Computed values

Compound	Theory	Remark	Thermochemical threshold energy at 0 K [eV]
gas-phase dissociative ionization e⁻ + YCp2(SH) → YCp2⁺ + SH + 2 e⁻	PBE0-D3(BJ)//ωB97X-D3(BJ)	not checked against measurements	8.94